Formula, System, Theory, Remark, Result
zircon-type HfSiO4, "Si_Hf, charge +2, spin 1, about C1 symmetry, nucleus: O with 1 Si at 1.72 Å and 1 Hf at 2.38 Å, with the most spin", HSE06, "a lower, rearranged state exists", Fermi contact hyperfine coupling a_iso of ¹⁷O -23.0 MHz; ¹⁷O anisotropic hfi parameter (A∥ − a)/2 -64.7 MHz; oxygen-17 quadrupole coupling constant (QCC) -14.1 MHz; asymmetry parameter η 0.37; Voronoi atomic spin population ρ 0.872 electrons; s-orbital spin population in the atom's PAW sphere 0.012 electrons
gaseous Ir(O2CH)2⁺, "triplet, cation of: bis(formato)iridium", B2GP-PLYP-D3(BJ)//ωB97X-D3(BJ), "the singlet is spin-contaminated, so the true gap is probably about twice this", Eel(S = 0) − Eel(S = 1) 0.28 eV